formula	space group	case	theory	remark	result
layered hexagonal AlN alloyed with Y (33.3% of the cation sublattice), flat layers imposed	-	film constrained in plane to the (0001) net of the wurtzite phase, equibiaxial strain 0%, alloy modeled by one Al32Y16N48 SQS	r²SCAN+rVV10	not checked against measurements	energy relative to the wurtzite film 334.6 meV per formula unit
YAG (Y3Al5O12)	Ia-3d	Sc on Y's site	HSE06	the carriers may be the host's own; a charge may not be stable	highest stable charge 2 e; lowest stable charge -1 e